Computed values

r2SCAN+rVV10 predicts that Cs8TlPb8Br23 (Cm) has a formation energy from the elements of -1.39 eV per atom.

r2SCAN gives Hf2Al3C4 (P63/mmc) a formation energy from the elements of -0.62 eV per atom.

r2SCAN+rVV10 predicts that LuAg3Sb2S6 (R3) has a formation energy from the elements of -0.61 eV per atom.

HSE06 predicts that ordered In0.875Al0.125P (F-43m) has a formation energy from the elements of -0.38 eV per atom.

r2SCAN+U predicts that FeV2O4 (Fd-3m) has a formation energy from the elements of -2.25 eV per atom.

r2SCAN gives Ti6IrSi (Pm-3) a formation energy from the elements of -0.53 eV per atom.

r2SCAN-L gives Ru2GaAlGe (Cmcm) a formation energy from the elements of -0.41 eV per atom.

r2SCAN+rVV10 gives Cs6Li6Sc47In37Te96 (P-3m1) a formation energy from the elements of -1.06 eV per atom.